Relaxed structures from a DFT study of these cases, among others:
- a bilayer of GaSe-type GaInSe2 (Se-In-Ga-Se from the bottom) on ZrSe2 in AbC AbbA stacking; sites lettered from the bottom, anions in capitals, strained to a common lattice
- a bilayer of GaSe-type GaInSe2 (Se-In-Ga-Se from the bottom) on ZrSe2 in AbC BccB stacking; sites lettered from the bottom, anions in capitals, strained to a common lattice
- a bilayer of GaSe-type GaInSe2 (Se-In-Ga-Se from the bottom) on ZrSe2 midway between AbC AbbA and AbC BccB stacking; sites lettered from the bottom, anions in capitals, strained to a common lattice
- a bilayer of GaSe-type GaInSe2 (Se-In-Ga-Se from the bottom) on ZrSe2 in AbC CaaC stacking; sites lettered from the bottom, anions in capitals, strained to a common lattice
- a bilayer of GaSe-type GaInSe2 (Se-In-Ga-Se from the bottom) on ZrSe2 sliding from AbC AbbA to AbC BccB stacking; sites lettered from the bottom, anions in capitals, strained to a common lattice
- a bilayer of GaSe-type GaInSe2 (Se-In-Ga-Se from the bottom) on ZrSe2 with its upper layer shifted 1/6 of the cell's long diagonal from AbC CaaC stacking; sites lettered from the bottom, anions in capitals, strained to a common lattice
- a bilayer of GaSe-type GaInSe2 (Se-In-Ga-Se from the bottom) on ZrSe2 with its upper layer shifted 5/12 of the cell's long diagonal from AbC CaaC stacking; sites lettered from the bottom, anions in capitals, strained to a common lattice
- a bilayer of GaSe-type GaInSe2 (Se-In-Ga-Se from the bottom) on ZrSe2 with its upper layer shifted 7/12 of the cell's long diagonal from AbC CaaC stacking; sites lettered from the bottom, anions in capitals, strained to a common lattice

They can include metastable forms, forms that only their symmetry keeps from distorting, and reference structures, such as a clean host or a free molecule. Many lattices were held, and may come from another functional.

A free-standing sheet (1 Ga, 1 In, 4 Se and 1 Zr atoms), relaxed in r2SCAN+rVV10:
7
Lattice="3.3188 -1.9161 0 3.3188 1.9161 0 0 0 26" pbc="T T F"
Se 0 0 7.016
Zr 2.213 0 8.566
Se 4.425 0 10.116
Se 4.425 0 13.862
In 0 0 15.236
Ga 0 0 17.849
Se 4.425 0 18.983

A free-standing sheet (1 Ga, 1 In, 4 Se and 1 Zr atoms), relaxed in r2SCAN+rVV10 with the layers' lateral shift held:
7
Lattice="3.3188 -1.9161 0 3.3188 1.9161 0 0 0 26" pbc="T T F"
Se 0.001 0 7.151
Zr 2.216 0 8.701
Se 4.421 0 10.251
Se 5.549 0 13.74
In 1.119 0 15.114
Ga 1.091 0 17.727
Se 5.516 0 18.861

A free-standing sheet (1 Ga, 1 In, 4 Se and 1 Zr atoms), relaxed in r2SCAN+rVV10:
7
Lattice="3.3188 -1.9161 0 3.3188 1.9161 0 0 0 26" pbc="T T F"
Se 0 0 7.32
Zr 2.213 0 8.87
Se 4.425 0 10.422
Se 0 0 13.545
In 2.213 0 14.917
Ga 2.213 0 17.529
Se 0 0 18.664

A free-standing sheet (1 Ga, 1 In, 4 Se and 1 Zr atoms), relaxed in r2SCAN+rVV10 with the layers' lateral shift held:
7
Lattice="3.3188 -1.9161 0 3.3188 1.9161 0 0 0 26" pbc="T T F"
Se 6.636 0 7.291
Zr 2.212 0 8.841
Se 4.427 0 10.392
Se 0.544 0 13.585
In 2.761 0 14.957
Ga 2.772 0 17.57
Se 0.56 0 18.705

A free-standing sheet (1 Ga, 1 In, 4 Se and 1 Zr atoms), relaxed in r2SCAN+rVV10 with the layers' lateral shift held:
7
Lattice="3.3188 -1.9161 0 3.3188 1.9161 0 0 0 26" pbc="T T F"
Se 6.637 0 7.251
Zr 2.213 0 8.801
Se 4.425 0 10.352
Se 1.105 0 13.62
In 3.32 0 14.994
Ga 3.319 0 17.606
Se 1.107 0 18.741

A free-standing sheet (1 Ga, 1 In, 4 Se and 1 Zr atoms), relaxed in r2SCAN+rVV10 with the layers' lateral shift held:
7
Lattice="3.3188 -1.9161 0 3.3188 1.9161 0 0 0 26" pbc="T T F"
Se 0 0 7.254
Zr 2.214 0 8.804
Se 4.423 0 10.355
Se 1.665 0 13.612
In 3.877 0 14.986
Ga 3.867 0 17.598
Se 1.654 0 18.733

A free-standing sheet (1 Ga, 1 In, 4 Se and 1 Zr atoms), relaxed in r2SCAN+rVV10:
7
Lattice="3.3188 -1.9161 0 3.3188 1.9161 0 0 0 26" pbc="T T F"
Se 0 0 7.266
Zr 2.213 0 8.815
Se 4.425 0 10.366
Se 2.213 0 13.585
In 4.425 0 14.958
Ga 4.425 0 17.571
Se 2.213 0 18.705

A free-standing sheet (1 Ga, 1 In, 4 Se and 1 Zr atoms), relaxed in r2SCAN+rVV10 with the layers' lateral shift held:
7
Lattice="3.3188 -1.9161 0 3.3188 1.9161 0 0 0 26" pbc="T T F"
Se 0 0 7.143
Zr 2.208 0 8.693
Se 4.429 0 10.243
Se 3.304 0 13.746
In 5.52 0 15.12
Ga 5.544 0 17.733
Se 3.332 0 18.867

A free-standing sheet (1 Ga, 1 In, 4 Se and 1 Zr atoms), relaxed in rev-vdW-DF2:
7
Lattice="3.3204 -1.917 0 3.3204 1.917 0 0 0 26" pbc="T T F"
Se 0 0 7.028
Zr 2.214 0 8.589
Se 4.427 0 10.149
Se 4.427 0 13.782
In 0 0 15.192
Ga 0 0 17.82
Se 4.427 0 18.988

A free-standing sheet (1 Ga, 1 In, 4 Se and 1 Zr atoms), relaxed in rev-vdW-DF2 with the layers' lateral shift held:
7
Lattice="3.3204 -1.917 0 3.3204 1.917 0 0 0 26" pbc="T T F"
Se 0 0 7.162
Zr 2.219 0 8.723
Se 4.422 0 10.284
Se 5.554 0 13.661
In 1.122 0 15.07
Ga 1.089 0 17.698
Se 5.517 0 18.866

A free-standing sheet (1 Ga, 1 In, 4 Se and 1 Zr atoms), relaxed in rev-vdW-DF2:
7
Lattice="3.3204 -1.917 0 3.3204 1.917 0 0 0 26" pbc="T T F"
Se 0 0 7.329
Zr 2.214 0 8.89
Se 4.427 0 10.454
Se 0 0 13.467
In 2.214 0 14.873
Ga 2.214 0 17.502
Se 0 0 18.669

A free-standing sheet (1 Ga, 1 In, 4 Se and 1 Zr atoms), relaxed in rev-vdW-DF2 with the layers' lateral shift held:
7
Lattice="3.3204 -1.917 0 3.3204 1.917 0 0 0 26" pbc="T T F"
Se 6.639 0 7.298
Zr 2.213 0 8.859
Se 4.429 0 10.422
Se 0.542 0 13.508
In 2.76 0 14.916
Ga 2.776 0 17.545
Se 0.563 0 18.712

A free-standing sheet (1 Ga, 1 In, 4 Se and 1 Zr atoms), relaxed in rev-vdW-DF2 with the layers' lateral shift held:
7
Lattice="3.3204 -1.917 0 3.3204 1.917 0 0 0 26" pbc="T T F"
Se 6.64 0 7.253
Zr 2.215 0 8.814
Se 4.427 0 10.377
Se 1.104 0 13.547
In 3.32 0 14.956
Ga 3.322 0 17.585
Se 1.108 0 18.752

A free-standing sheet (1 Ga, 1 In, 4 Se and 1 Zr atoms), relaxed in rev-vdW-DF2 with the layers' lateral shift held:
7
Lattice="3.3204 -1.917 0 3.3204 1.917 0 0 0 26" pbc="T T F"
Se 6.64 0 7.252
Zr 2.217 0 8.812
Se 4.425 0 10.375
Se 1.665 0 13.542
In 3.879 0 14.951
Ga 3.868 0 17.58
Se 1.655 0 18.748

A free-standing sheet (1 Ga, 1 In, 4 Se and 1 Zr atoms), relaxed in rev-vdW-DF2:
7
Lattice="3.3204 -1.917 0 3.3204 1.917 0 0 0 26" pbc="T T F"
Se 0 0 7.265
Zr 2.214 0 8.825
Se 4.427 0 10.388
Se 2.214 0 13.514
In 4.427 0 14.923
Ga 4.427 0 17.551
Se 2.214 0 18.719

A free-standing sheet (1 Ga, 1 In, 4 Se and 1 Zr atoms), relaxed in rev-vdW-DF2 with the layers' lateral shift held:
7
Lattice="3.3204 -1.917 0 3.3204 1.917 0 0 0 26" pbc="T T F"
Se 0.001 0 7.147
Zr 2.208 0 8.708
Se 4.432 0 10.269
Se 3.302 0 13.671
In 5.519 0 15.081
Ga 5.551 0 17.71
Se 3.337 0 18.878

A free-standing sheet (1 Ga, 1 In, 4 Se and 1 Zr atoms), relaxed in optB86b-vdW:
7
Lattice="3.3136 -1.9131 0 3.3136 1.9131 0 0 0 26" pbc="T T F"
Se 0 0 7.025
Zr 2.209 0 8.59
Se 4.418 0 10.153
Se 4.418 0 13.785
In 0 0 15.198
Ga 0 0 17.821
Se 4.418 0 18.991

A free-standing sheet (1 Ga, 1 In, 4 Se and 1 Zr atoms), relaxed in optB86b-vdW with the layers' lateral shift held:
7
Lattice="3.3136 -1.9131 0 3.3136 1.9131 0 0 0 26" pbc="T T F"
Se 0 0 7.158
Zr 2.214 0 8.722
Se 4.413 0 10.287
Se 5.544 0 13.665
In 1.121 0 15.077
Ga 1.085 0 17.701
Se 5.504 0 18.87

A free-standing sheet (1 Ga, 1 In, 4 Se and 1 Zr atoms), relaxed in optB86b-vdW:
7
Lattice="3.3136 -1.9131 0 3.3136 1.9131 0 0 0 26" pbc="T T F"
Se 0 0 7.323
Zr 2.209 0 8.888
Se 4.418 0 10.455
Se 0 0 13.473
In 2.209 0 14.882
Ga 2.209 0 17.506
Se 0 0 18.675

A free-standing sheet (1 Ga, 1 In, 4 Se and 1 Zr atoms), relaxed in optB86b-vdW with the layers' lateral shift held:
7
Lattice="3.3136 -1.9131 0 3.3136 1.9131 0 0 0 26" pbc="T T F"
Se 6.626 0 7.294
Zr 2.209 0 8.858
Se 4.42 0 10.425
Se 0.541 0 13.513
In 2.755 0 14.923
Ga 2.77 0 17.547
Se 0.561 0 18.716

A free-standing sheet (1 Ga, 1 In, 4 Se and 1 Zr atoms), relaxed in optB86b-vdW with the layers' lateral shift held:
7
Lattice="3.3136 -1.9131 0 3.3136 1.9131 0 0 0 26" pbc="T T F"
Se 6.626 0 7.249
Zr 2.21 0 8.813
Se 4.418 0 10.379
Se 1.102 0 13.552
In 3.314 0 14.963
Ga 3.315 0 17.587
Se 1.106 0 18.756

A free-standing sheet (1 Ga, 1 In, 4 Se and 1 Zr atoms), relaxed in optB86b-vdW with the layers' lateral shift held:
7
Lattice="3.3136 -1.9131 0 3.3136 1.9131 0 0 0 26" pbc="T T F"
Se -0.001 0 7.248
Zr 2.212 0 8.812
Se 4.416 0 10.379
Se 1.663 0 13.546
In 3.872 0 14.958
Ga 3.86 0 17.582
Se 1.651 0 18.751

A free-standing sheet (1 Ga, 1 In, 4 Se and 1 Zr atoms), relaxed in optB86b-vdW:
7
Lattice="3.3136 -1.9131 0 3.3136 1.9131 0 0 0 26" pbc="T T F"
Se 0 0 7.26
Zr 2.209 0 8.823
Se 4.418 0 10.39
Se 2.209 0 13.519
In 4.418 0 14.931
Ga 4.418 0 17.555
Se 2.209 0 18.724

A free-standing sheet (1 Ga, 1 In, 4 Se and 1 Zr atoms), relaxed in optB86b-vdW with the layers' lateral shift held:
7
Lattice="3.3136 -1.9131 0 3.3136 1.9131 0 0 0 26" pbc="T T F"
Se 0 0 7.145
Zr 2.203 0 8.71
Se 4.423 0 10.274
Se 3.294 0 13.674
In 5.507 0 15.087
Ga 5.541 0 17.71
Se 3.331 0 18.88

A free-standing sheet (1 Ga, 1 In, 4 Se and 1 Zr atoms), relaxed in LDA:
7
Lattice="3.2617 -1.8831 0 3.2617 1.8831 0 0 0 26" pbc="T T F"
Se 0 0 7.149
Zr 2.174 0 8.697
Se 4.349 0 10.245
Se 4.349 0 13.771
In 0 0 15.161
Ga 0 0 17.736
Se 4.349 0 18.882

A free-standing sheet (1 Ga, 1 In, 4 Se and 1 Zr atoms), relaxed in LDA with the layers' lateral shift held:
7
Lattice="3.2617 -1.8831 0 3.2617 1.8831 0 0 0 26" pbc="T T F"
Se -0.001 0 7.287
Zr 2.178 0 8.835
Se 4.346 0 10.384
Se 5.45 0 13.647
In 1.098 0 15.038
Ga 1.075 0 17.612
Se 5.424 0 18.758

A free-standing sheet (1 Ga, 1 In, 4 Se and 1 Zr atoms), relaxed in LDA:
7
Lattice="3.2617 -1.8831 0 3.2617 1.8831 0 0 0 26" pbc="T T F"
Se 0 0 7.48
Zr 2.174 0 9.027
Se 4.349 0 10.582
Se 0 0 13.435
In 2.174 0 14.824
Ga 2.174 0 17.399
Se 0 0 18.545

A free-standing sheet (1 Ga, 1 In, 4 Se and 1 Zr atoms), relaxed in LDA with the layers' lateral shift held:
7
Lattice="3.2617 -1.8831 0 3.2617 1.8831 0 0 0 26" pbc="T T F"
Se 6.522 0 7.443
Zr 2.175 0 8.991
Se 4.35 0 10.544
Se 0.533 0 13.48
In 2.712 0 14.87
Ga 2.726 0 17.445
Se 0.552 0 18.591

A free-standing sheet (1 Ga, 1 In, 4 Se and 1 Zr atoms), relaxed in LDA with the layers' lateral shift held:
7
Lattice="3.2617 -1.8831 0 3.2617 1.8831 0 0 0 26" pbc="T T F"
Se 6.521 0 7.395
Zr 2.178 0 8.942
Se 4.348 0 10.494
Se 1.085 0 13.522
In 3.262 0 14.913
Ga 3.263 0 17.487
Se 1.088 0 18.633

A free-standing sheet (1 Ga, 1 In, 4 Se and 1 Zr atoms), relaxed in LDA with the layers' lateral shift held:
7
Lattice="3.2617 -1.8831 0 3.2617 1.8831 0 0 0 26" pbc="T T F"
Se 6.522 0 7.39
Zr 2.178 0 8.937
Se 4.347 0 10.49
Se 1.634 0 13.52
In 3.81 0 14.911
Ga 3.801 0 17.485
Se 1.627 0 18.631

A free-standing sheet (1 Ga, 1 In, 4 Se and 1 Zr atoms), relaxed in LDA:
7
Lattice="3.2617 -1.8831 0 3.2617 1.8831 0 0 0 26" pbc="T T F"
Se 0 0 7.397
Zr 2.174 0 8.943
Se 4.349 0 10.497
Se 2.174 0 13.496
In 4.349 0 14.888
Ga 4.349 0 17.463
Se 2.174 0 18.609

A free-standing sheet (1 Ga, 1 In, 4 Se and 1 Zr atoms), relaxed in LDA with the layers' lateral shift held:
7
Lattice="3.2617 -1.8831 0 3.2617 1.8831 0 0 0 26" pbc="T T F"
Se 0.001 0 7.274
Zr 2.169 0 8.821
Se 4.353 0 10.371
Se 3.249 0 13.657
In 5.425 0 15.048
Ga 5.448 0 17.622
Se 3.273 0 18.768

A free-standing sheet (1 Ga, 1 In, 4 Se and 1 Zr atoms), relaxed in r2SCAN+rVV10 with the layers' lateral shift held:
7
Lattice="3.3188 -1.9161 0 3.3188 1.9161 0 0 0 26" pbc="T T F"
Se 3.318 1.915 7.201
Zr 2.213 -0.003 8.751
Se 4.425 0.004 10.302
Se 1.105 0.459 13.665
In 3.318 0.464 15.038
Ga 3.32 0.496 17.651
Se 1.107 0.496 18.786
